Simulation summary

1. Si vacancy near the pseudomorphic Si₀.₅Ge₀.₅/Si(001) interface, 4.8 Å into the Si from interface 1, at a site bonded to 4 Si, Fermi level at the VBM of Si0.5Ge0.5, against Si: HISS (remark: one site in one model; a nearby site is lower; a lower state of another sort isn't counted; not checked against measurements) formation energy, charge state +2 5.24 eV
2. zincite (ZnO), complex of substitutional Ag on the Zn site and substitutional Mg on the Zn site, +1 charge state, S = 1, near-C1 symmetry: r2SCAN on HSE06 geometries total spin population on the Ag atoms 0.54 electrons, total spin population on the Mg atoms 0.00 electrons, total spin population on the O atoms 1.33 electrons, total spin population on the Zn atoms 0.14 electrons